DFT results

Crystal, Case, Theory, Remark, Energy cost of releasing the etch product from the surface into the gas phase [eV]
(110) surface of ZnF2, "reaction Zn(OiPr)* + F* → Zn vacancy + ZnF(OiPr)(g) at a top Zn atom (originally bonded to 5 F), 1.65 nm² supercell", r2SCAN+rVV10, not checked against measurements, 4.62
"(0001) surface of fluorinated α-Al2O3, 10.2 F atoms/nm²", "reaction Al(PEt3)* + 3 F* → Al vacancy + AlF3(PEt3)(g) at a top Al atom (originally bonded to 3 F and 3 O), rebuilt surface structure, A_cell = 1.37 nm²", HSE06-D3(BJ)//r2SCAN+rVV10, "not checked against measurements; the surface has many rebuilt forms, and lower ones may exist", 5.22
"F-covered monoclinic HfO2(-111), 18.3 F atoms/nm²", "reaction Hf(CH3CN)* + 4 F* → Hf vacancy + HfF4(CH3CN)(g) at a top Hf atom (originally bonded to 6 F; already out on the surface, 6.3 Å from its lattice site), rebuilt surface structure, A_cell = 1.31 nm²", r2SCAN+rVV10, "not checked against measurements; the surface has many rebuilt forms, and lower ones may exist; the surface is metastable, as it has a lower form", 3.10
amorphous-phase GaF3, "reaction Ga(HCOO)3* → Ga vacancy + Ga(HCOO)3(g) at a top Ga atom (originally bonded to 5 F), 1.39 nm² supercell", RPBE//r2SCAN+rVV10, not checked against measurements; one site of one small amorphous model, 0.82
MnCl2(10-14), "reaction Mn(OCH3)2* → Mn vacancy + Mn(OCH3)2(g) at a top Mn atom (originally bonded to 5 Cl), 1.58 nm² cell", r2SCAN+rVV10, not checked against measurements, 3.61
(100) surface of LiF, "reaction Li(N2H4)* + F* → Li vacancy + LiF(N2H4)(g) at a top Li atom (originally bonded to 5 F), 1.18 nm² supercell", HSE06-D3(BJ)//r2SCAN+rVV10, not checked against measurements, 3.75
amorphous-phase HfOF2, "reaction Hf(HCOO)4* → Hf vacancy + Hf(HCOO)4(g) at a top Hf atom (originally bonded to 6 F), 1.39 nm² supercell", HSE06-D3(BJ)//r2SCAN+rVV10, not checked against measurements; one site of one small amorphous model, 4.06
(110)-oriented α-PdCl2, "reaction Pd(hfac)* + Cl* → Pd vacancy + PdCl(hfac)(g) at a top Pd atom (originally bonded to 4 Cl), 1.55 nm² supercell", RPBE//r2SCAN+rVV10, not checked against measurements, 1.10
(01-12) surface of InF3, "reaction In(tfac)3* → In vacancy + In(tfac)3(g) (tfac = trifluoroacetylacetonate) at a top In atom (originally bonded to 6 F), 1.17 nm² supercell", HSE06-D3(BJ)//r2SCAN+rVV10, not checked against measurements; a state may be metastable; crowded by its periodic images, 2.32
β-ZrF4(100), "reaction Zr(OH)* + 3 F* → Zr vacancy + ZrF3(OH)(g) at a top Zr atom (originally bonded to 6 F), 1.54 nm² cell", ωB97M-V//r2SCAN+rVV10, not checked against measurements, 3.71
HfF4(-111), "reaction HfCl2* + 2 F* → Hf vacancy + HfF2Cl2(g) at a top Hf atom (originally bonded to 6 F), 1.78 nm² cell", r2SCAN+rVV10, not checked against measurements, 2.89
(100) surface of HfF4, "reaction Hf(N2H4)* + 4 F* → Hf vacancy + HfF4(N2H4)(g) at a top Hf atom (originally bonded to 6 F), 1.52 nm² supercell", ωB97M-V//r2SCAN+rVV10, not checked against measurements, 4.63
amorphous SiO2 with 1.4 free OH per nm², "reaction Si(CH3COO)4* + 4 H* (on O) → Si vacancy holding 4 H + Si(CH3COO)4(g) at a top Si atom (originally bonded to 4 O), 1.45 nm² cell", RPBE//r2SCAN+rVV10, "not checked against measurements; a state may be metastable; another Si also takes a fifth neighbour, which the equation doesn't show; one patch of a glass that a learned potential made; the site is in a strained three-membered ring; the surface is metastable, as it has a lower form", 0.66
adsorbate-free hexagonal La2O3(0001) surface, "reaction LaCl3(CO)* + 3 H* (on O) → La vacancy holding 3 H + LaCl3(CO)(g) at a top La atom (originally bonded to 6 O), 1.20 nm² supercell", rev-vdW-DF2//r2SCAN+rVV10, not checked against measurements; a state may be metastable, 4.36
sixfold-coordinated site on ScF3(100), "reaction Sc(HCOO)3* → Sc vacancy + Sc(HCOO)3(g) at a top Sc atom (originally bonded to 6 F), 1.62 nm² supercell", RPBE//r2SCAN+rVV10, not checked against measurements; a state may be metastable; includes a rearrangement of the surface; the vacancy's form may be peculiar to r2SCAN+rVV10, 3.36
NiCl2(10-14) + 1 NiCl2 unit, "reaction NiH* + Cl* → NiHCl(g) at the added Ni atom (originally bonded to 4 Cl), 1.44 nm² supercell", HSE06-D3(BJ)//r2SCAN+rVV10, not checked against measurements; another spin state is close in energy; its electronic state is in doubt, 1.44